Calculated properties

formula	space group	case	method	result
Pr2Ti2O5S2	I4/mmm	-	HSE06	Seebeck coefficient S of the undoped material at 900 K 60 μV/K
Eu(CH3ON)2(HCO2)3	C2	-	r2SCAN	√⟨u_a²⟩ of O at 298 K 0.146 Å; root-mean-square displacement of oxygen atoms along b at 298 K 0.166 Å; u_rms,∥c(O, 298 K) 0.150 Å
Tb2Te4O11	C2/c	-	r2SCAN	electron polaron effective mass 5.4 m₀; h⁺ polaron eff. mass 6.6 m₀
La6HgGe2S14	P3	-	r2SCAN	principal component of the electric field gradient at the mercury site 4.39 ×10²¹ V/m²; EFG asymmetry parameter η at the Hg site 0.00; size of the Hg NMR quadrupolar coupling CQ 41.1 MHz; Hg NQR frequency ν_NQR (highest line) 20.5 MHz
Ba7Al3N2	P2/m	-	r2SCAN	mean net atomic charge of Ba from Bader analysis 1.13 e; mean net atomic charge of Al from Bader analysis -1.41 e; mean net atomic charge of N from Bader analysis -1.85 e
RhPd14Ag	Amm2	-	r²SCAN with spin–orbit coupling	μ_orb of Rh (spins ∥ b) 0.120 μ_B; rhodium orbital moment m_orb for S ∥ c 0.139 μ_B
PtC8H12S4	P-1	-	r²SCAN+rVV10 shifted to the HSE06 gap	index of refraction n for 589 nm light 1.34
Mg2Sn2As3P	C2	-	r²SCAN+rVV10 and r²SCAN	h⁺ polaron eff. mass 0.41 m₀
Cu2SnO3	Imm2	-	HSE06 with spin–orbit coupling	intrinsic Seebeck coefficient along the a axis at 300 K 4 μV/K; intrinsic Seebeck coefficient along the a axis at 600 K 9 μV/K; intrinsic Seebeck coefficient along the a axis at 900 K 7 μV/K; intrinsic b-axis thermopower at 300 K -48 μV/K; intrinsic b-axis thermopower at 600 K -60 μV/K; intrinsic b-axis thermopower at 900 K -72 μV/K
Cu2GaRuO4	P-3m1	-	r2SCAN	net magnetic moment μ 0.12 Bohr magnetons per atom
CuIn0.125B0.875S2	I-42d	random substitutional alloy	HSE06	computed band gap bowing parameter 0.28 eV
Pd5Au2In	I4/mmm	197Au Mössbauer resonance	r2SCAN	quadrupolar splitting for Au 0.08 mm/s; principal component of the electric field gradient at the gold site 0.74 ×10²¹ V/m²; EFG asymmetry parameter η at the Au site 0.00
TaCoAu	I4mm	-	r²SCAN with spin–orbit coupling	Ta orbital moment for magnetization along [0 1 0.82] 0.002 μ_B; Co orbital moment for magnetization along [0 1 0.82] 0.101 μ_B; Ta orbital moment for magnetization along [0 1 −0.18] 0.001 μ_B; Co orbital moment for magnetization along [0 1 −0.18] 0.077 μ_B
KAu(SO4)2	P-1	-	r2SCAN	principal component of the electric field gradient at the gold site 6.29 ×10²¹ V/m²; EFG asymmetry parameter η at the Au site 0.40
GaCrSe3	Pnma	-	r2SCAN	antiferromagnetic-to-paramagnetic transition temperature 81 K; spin-wave velocity along the fastest direction 3.3 km s⁻¹
Ba2InO3F	P4/nmm	Cl substitutional on O (ClO), 2c site at fractional coordinates (0.25, 0.25, 0.92), growth optimized for forming this defect	r²SCAN with HSE06 band edges	defect formation enthalpy with the Fermi energy at midgap 0.90 eV